[DFT-r2SCAN] Ca6N3Se (space group P21/m): mean electron mass = 1.60 m_e
[DFT-r2SCAN] BaRh(SO4)2 (space group P-1): mean electron mass = 22.00 m_e
[DFT-r2SCAN] monoclinic Ca₆ON₂F₃ (space group C2/m): mean electron mass = 1.10 m_e
[r²SCAN+rVV10] monoclinic Cs₈Au₃I₄ (space group C2/m): mean electron mass = 1.20 m_e
[r²SCAN+rVV10] monoclinic Rb₈Br₄Cl₃ (space group C2/m): mean electron mass = 0.89 m_e
[DFT-r2SCAN] trigonal LaRuSbO₆ (space group P312): mean electron mass = 4.20 m_e
[r²SCAN+rVV10] IrMoSe4 (space group P1): mean electron mass = 2.60 m_e
[r²SCAN+U+rVV10] monoclinic MnAsF₂ (space group P2₁/m): mean electron mass = 0.51 m_e
[DFT-r2SCAN] monoclinic Na₂UPuN₄ (space group P2/m): mean electron mass = 8.10 m_e
[DFT-r2SCAN] trigonal TlAgRhF₆ (space group P312): mean electron mass = 6.50 m_e
[r²SCAN+U] monoclinic NaSr₃MoO₆ (space group C2/c): mean electron mass = 2.10 m_e
[r²SCAN+U+rVV10] Fe2OsCl8 (space group P-1): mean electron mass = 25.00 m_e
[r²SCAN+U+rVV10] Tl2CrSnBr6 (space group P-1): mean electron mass = 3.30 m_e
[r²SCAN+U] Li3Co2Fe2O8 (space group P-1): mean electron mass = 17.00 m_e
[DFT-r2SCAN] Sr5TaN4F2 (space group Amm2): mean electron mass = 1.30 m_e
[r²SCAN+rVV10] monoclinic Cu(O₂)F₂ (space group C2/m): mean electron mass = 19.00 m_e
[DFT-r2SCAN] trigonal Li₂V₂SeS₃ (space group P3m1): mean electron mass = 2.90 m_e
[DFT-r2SCAN] monoclinic KRuV₂O₈ (space group C2/m): mean electron mass = 2.10 m_e
[r²SCAN+rVV10] monoclinic FeVSe₃ (space group P2₁): mean electron mass = 6.30 m_e
[DFT-r2SCAN] trigonal Fr₂BiF₆ (space group P3̄m1): mean electron mass = 7.30 m_e